DFT results

Compound	Symmetry	Case	Functional	Remark	Substitution energy [eV]
Sn₃Pb₃SSe₅	P3m1, #156	Sb on the Sn site (site 2 of 3), 1 in 12	HSE06	doubtful	0.93
PbO₂	Pnma, #62	Mn on the Pb site, 1 in 8	r2SCAN	-	-2.29